{"formula": "IrNiTi₆", "sg": "Pm-3", "xc": "r2SCAN", "lattice constant a [Å]": 4.963, "density [g/cm³]": 7.309, "mean distance to the nearest neighbour [Å]": 2.521, "mean distance from Ni to its 12 nearest neighbours [Å]": 2.764}
{"formula": "As₆Cd₃Sb₂Sn₄Zn", "sg": "P1", "xc": "PET-MAD-S 1.6+D3(BJ) (machine-learned potential)", "volume [Å³/atom]": 28.6}
{"formula": "Co₂Fe₃Ge₂Mn₉", "sg": "Pm", "xc": "MACE-MPA-0 (machine-learned potential)", "energy of formation [eV/atom]": -0.02}
{"formula": "AuIrNbV₅", "sg": "Pmm2", "xc": "r2SCAN", "density of states within about 0.4 eV of the Fermi level [states/eV per atom]": 1.025, "shear modulus (Hill average) [GPa]": 101.0, "Young's modulus (Hill average) [GPa]": 263.5, "energy of mixing from V6IrAu and Nb6IrAu in the Pm-3 structure [meV/atom]": 34.69, "Poisson's ratio (Hill average)": 0.304, "longitudinal speed of sound in a polycrystal [km/s]": 5.822}
{"formula": "CuF₆Zr(001) surface", "sg": "C2/m", "case": "4.1 Å thick film", "xc": "HSE06", "remark": "doubtful", "ionization energy [eV]": 11.08}
{"formula": "As₂La₄STe", "sg": "Imma", "xc": "r²SCAN+SOC", "density of states within about 0.4 eV of the Fermi level [states/eV per atom]": 0.417}
{"formula": "Y3PdZn3Si2", "sg": "P31m", "case": "neutral Pd interstitial, 27-atom cell", "xc": "r²SCAN+D3(BJ)", "density of states within about 0.4 eV of the Fermi level [states/eV per atom]": 0.389}
{"formula": "Br₂Cl₂Cs₂Pb(100) surface", "sg": "I4/mmm", "case": "11.2 Å thick film", "xc": "r2SCAN", "ionization energy [eV]": 5.66}